* YCuO$_{3}$ in Pbcm, compare: mixture: RPBE against the same mixture relaxed again ΔE$_{RPBE}$ vs. competing-phase mixture -12 meV atom⁻¹
* Fe$_{5}$Co$_{4}$Al in P4/mmm, compare: mixture: RPBE against the same mixture relaxed again ΔE$_{RPBE}$ vs. competing-phase mixture 57 meV atom⁻¹